First-principles data

According to ωB97M-V//ωB97X-D3(BJ), dissociative attachment of a free electron to an isolated CrO molecule producing Cr and O⁻ (remark: not checked against measurements; unsure, as CCSD(T) disagrees) has a thermodynamic energy threshold E_thr at 0 K of 2.74 eV.

At the ωB97M-V//ωB97X-D3(BJ) level, the silyl-transfer reaction SiH2I2 + Si2H6 → SiH3SiHI2 + SiH4 in the gas phase shows an Eckart tunnelling correction κ for the highest-energy TS at 100 °C of 1, an Eckart tunnelling correction κ for the highest-energy TS at 200 °C of 1, an Eckart tunnelling correction κ for the highest-energy TS at 300 °C of 1 and an Eckart tunnelling correction κ for the highest-energy TS at 400 °C of 1.

According to B2GP-PLYP-D3(BJ)//ωB97X-D3(BJ), gaseous Nb(NtBu)Cl (name: (tert-butylimido)chloroniobium) (remark: not checked against measurements; a ground state's spin is unsure) has an AEA of 1.31 eV and a vertical detachment energy (VDE) of the anion of 1.66 eV.

According to CCSD(T)//ωB97X-D3(BJ), the gas-phase ligand exchange IrH(CO)4 + AlCl3 → IrCl(CO)4 + AlHCl2 (remark: not checked against measurements) has a Δ_rH(298 K) of 151.8 kJ/mol.